{"formula": "monoclinic hafnium dioxide", "sg": "P2₁/c, #14", "case": "Na incorporated on the Hf sublattice, charge -2, spin 1/2, about C1 symmetry, nucleus: O with 1 O at 2.15 Å and 4 Hf at 2.19 to 2.31 Å, 2.15 Å from the atom with the most spin", "xc": "PBEsol on HSE06 geometries", "remark": "this charge is never the stable one", "isotropic part of the ¹⁷O hyperfine tensor [MHz]": -49.6, "A_dip(¹⁷O) (A∥ = A_iso + 2A_dip) [MHz]": -45.5, "CQ(¹⁷O) [MHz]": -4.31, "net unpaired spin inside the atomic Voronoi polyhedron [electrons]": 0.289}